DFT results

PET-OMat-S (machine-learned potential) predicts that a (101)-oriented surface of Ag₂PdSc₃ (space group P4/mmm) (9.5 Å slab) has a surface energy of 1.19 J/m².
GGA-PBEsol predicts that a (100)-oriented surface of MoTa₃ (space group C2/m) (9.2 Å slab) has a surface energy of 2.74 J/m².
MACE-MPA-0 (machine-learned potential) gives a (112̄0)-oriented surface of SnLaSbO₆ (space group P312) (8.0 Å slab) a surface energy of 1.20 J/m².
HSE gives a (001)-oriented surface of CuNi₂ (space group I4₁/amd) (20.9 Å slab) (remark: doubtful: it includes the strain energy of another functional's geometry) a surface energy of -0.38 J/m².
EAM (force field) predicts that a (110)-oriented surface of Ni₄Pd₃Co₂ (space group C2/m) (10.2 Å slab) has a surface energy of 1.97 J/m².
GGA-PBEsol gives a (101̄0)-oriented surface of O3-MoLiO₂ (4.0 Å slab) a surface energy of 1.89 J/m².
GGA-PBEsol predicts that a (100)-oriented surface of V₅Ge (space group Cmmm) (4.1 Å slab) has a surface energy of 2.47 J/m².
vdW-DF-cx gives a (110)-oriented surface of RhZrSc₄ (space group C2/m) (12.6 Å slab) (remark: doubtful: it includes the strain energy of another functional's geometry) a surface energy of 1.83 J/m².
HISS gives a (100)-oriented surface of Al₂GaAs₃ (space group Pmn2₁) (12.1 Å slab) (remark: doubtful: it includes the strain energy of another functional's geometry) a surface energy of 0.86 J/m².
r²SCAN predicts that the (111) surface of USi3 (space group Pm-3m) (11.5 Å film) has a surface energy of 1.48 J/m².
SCAN+rVV10 predicts that the (10-11) surface of Ru6Pt (space group R-3m) (9.3 Å film) (remark: doubtful: it includes the strain energy of another functional's geometry) has a surface energy of 3.27 J/m².
vdW-DF-cx gives the (100) surface of SrIr2As2 (space group I4/mmm) (8.1 Å film) (remark: doubtful: it includes the strain energy of another functional's geometry) a surface energy of 1.17 J/m².